EAM (force field) gives Ag4Cu5 (I4/mmm) (remark: doubtful: it relaxed to a cell whose proportions differ from the given one's by over 8%) a lowest optical phonon frequency at Γ (imaginary shown as negative) of 50.30 1/cm. optB88-vdW gives PtPdSi2 (P21/m) a lowest optical phonon frequency at Γ (imaginary shown as negative) of 51.46 1/cm. PET-OMat-S (machine-learned potential) predicts that SiNi3Ge2 (P3m1) has a lowest optical phonon frequency at Γ (imaginary shown as negative) of 34.48 1/cm. MACE-MPA-0 (machine-learned potential) gives RbScHf2O6 (P4/mmm) a lowest optical phonon frequency at Γ (imaginary shown as negative) of -168.8 1/cm. PET-OMat-S (machine-learned potential) predicts that TiCoCuNi (F-43m) has a lowest optical phonon frequency at Γ (imaginary shown as negative) of 131.1 1/cm. PET-OMat-S (machine-learned potential) predicts that Cu3IrGa8 (Pm-3m) has a lowest optical phonon frequency at Γ (imaginary shown as negative) of 70.18 1/cm. PBEsol gives NaAg3HfTe4 (P-43m) a lowest optical phonon frequency at Γ (imaginary shown as negative) of 35.33 1/cm. PET-OMAD-S (machine-learned potential) gives LiNbIrIn (F-43m) a lowest optical phonon frequency at Γ (imaginary shown as negative) of 161.2 1/cm. MACE-MPA-0 (machine-learned potential) predicts that Cs4MoS4 (P-43m) (on the lattice of Rb4MoS4) has a lowest optical phonon frequency at Γ (imaginary shown as negative) of 21.19 1/cm. MACE-MPA-0 (machine-learned potential) gives Nb6MoOs (Pmmm) a lowest optical phonon frequency at Γ (imaginary shown as negative) of 104.8 1/cm. rVV10 gives C16H22O8 (P-1) (at 2 GPa) a lowest optical phonon frequency at Γ (imaginary shown as negative) of 63.97 1/cm. PET-OMat-S (machine-learned potential) gives ordered Sr1.5Ca1.5Zn (Pmm2) a lowest optical phonon frequency at Γ (imaginary shown as negative) of 54.97 1/cm. r²SCAN+rVV10 predicts that Pb2GeBr6 (R-3m) has a lowest optical phonon frequency at Γ (imaginary shown as negative) of -64.03 1/cm. PET-OMAD-S (machine-learned potential) gives Rh2Pd3Pt3 (C222) a lowest optical phonon frequency at Γ (imaginary shown as negative) of 90.38 1/cm. PBEsol gives Nb8Ni3Pd (C2/m) a lowest optical phonon frequency at Γ (imaginary shown as negative) of 92.29 1/cm. PET-OMat-S (machine-learned potential) gives Mn2Co3 (R-3m) a lowest optical phonon frequency at Γ (imaginary shown as negative) of 202.3 1/cm. PET-MAD-S 1.6 (machine-learned potential) predicts that K5H4Cl (R-3m) has a lowest optical phonon frequency at Γ (imaginary shown as negative) of 50.92 1/cm. rVV10 gives C2H6N10S2 (P-1) (at 3 GPa) a lowest optical phonon frequency at Γ (imaginary shown as negative) of 109.7 1/cm. EAM (force field) gives Pd8Ag (I4/mmm) a lowest optical phonon frequency at Γ (imaginary shown as negative) of 104.9 1/cm. r²SCAN+D3(BJ) gives C2N4O4S3 (C2/c) a lowest optical phonon frequency at Γ (imaginary shown as negative) of 43.48 1/cm. SevenNet-0 (machine-learned potential) predicts that Cs4BeAs2 (R-3m) has a lowest optical phonon frequency at Γ (imaginary shown as negative) of 30.92 1/cm. rVV10 predicts that GeHBr3 (P63) has a lowest optical phonon frequency at Γ (imaginary shown as negative) of 32.85 1/cm. SevenNet-0+D3(BJ) (machine-learned potential) predicts that In5B2P5As2 (Imm2) has a lowest optical phonon frequency at Γ (imaginary shown as negative) of 10.71 1/cm. MACE-MPA-0 (machine-learned potential) gives ordered Zn2SnSe0.5Te2.5 (P3m1) a lowest optical phonon frequency at Γ (imaginary shown as negative) of -35.54 1/cm. CHGNet 0.3.0 (machine-learned potential) predicts that Mg2Pd (Fm-3m) has a lowest optical phonon frequency at Γ (imaginary shown as negative) of 127.9 1/cm. PET-MAD-S 1.6 (machine-learned potential) predicts that Sc2Au2In3 (C2/m) has a lowest optical phonon frequency at Γ (imaginary shown as negative) of 49.20 1/cm. Stillinger-Weber (force field) gives ordered ZnSe0.8Te0.2 (R3m) a lowest optical phonon frequency at Γ (imaginary shown as negative) of 39.84 1/cm. MACE-MPA-0 (machine-learned potential) predicts that CdZn5 (Cmmm) has a lowest optical phonon frequency at Γ (imaginary shown as negative) of 40.61 1/cm. SevenNet-l3i5 (machine-learned potential) predicts that Ta5VPtSb (Pmm2) has a lowest optical phonon frequency at Γ (imaginary shown as negative) of 64.26 1/cm. PBEsol gives Ag2Zn2F7 (C2/m) a lowest optical phonon frequency at Γ (imaginary shown as negative) of 56.12 1/cm. MACE-MPA-0 (machine-learned potential) gives LaMnTiSi2 (I-4m2) a lowest optical phonon frequency at Γ (imaginary shown as negative) of 128.4 1/cm. PET-MAD-S 1.6 (machine-learned potential) gives Sr3MoSe6 (P21/c) a lowest optical phonon frequency at Γ (imaginary shown as negative) of -121.8 1/cm.